Calculated properties

[ωB97M-V//ωB97X-D3(BJ)] gaseous Ir(CO)(PH3), name: carbonyl(phosphine)iridium (remark: not checked against measurements; unsure, as CCSD(T) disagrees): anion vertical detachment energy = 1.65 eV
[PBE0-D3(BJ)//ωB97X-D3(BJ)] gaseous tBu, name: tert-butyl radical (remark: not checked against measurements; the ion is at best metastable): anion vertical detachment energy = 0.23 eV
[B2GP-PLYP-D3(BJ)//ωB97X-D3(BJ)] gaseous HfF4(PMe3), name: tetrafluoro(trimethylphosphine)hafnium (remark: not checked against measurements; the ion is at best metastable): anion vertical detachment energy = 0.72 eV
[ωB97M-V//ωB97X-D3(BJ)] gaseous RhO2, name: rhodium dioxide (remark: not checked against measurements; the double hybrid and the other functionals disagree): anion vertical detachment energy = 2.80 eV
[CCSD(T)//ωB97X-D3(BJ)] gaseous CH2=CHCN, name: acrylonitrile (remark: not checked against measurements; more diffuse functions might bind the anion more; the ion is at best metastable): anion vertical detachment energy = -0.10 eV
[ωB97M-V//ωB97X-D3(BJ)] gaseous CF3CH2I, name: 1,1,1-trifluoro-2-iodoethane (remark: not checked against measurements; spin-contaminated): anion vertical detachment energy = 2.83 eV
[r2SCAN-D4//ωB97X-D3(BJ)] gaseous IrCp(CO), name: carbonyl(cyclopentadienyl)iridium (remark: not checked against measurements): anion vertical detachment energy = 1.73 eV
[ωB97M-V//ωB97X-D3(BJ)] gaseous VO2(OH), name: hydroxodioxovanadium (remark: not checked against measurements; unsure, as CCSD(T) disagrees; the double hybrid and the other functionals disagree): anion vertical detachment energy = 2.91 eV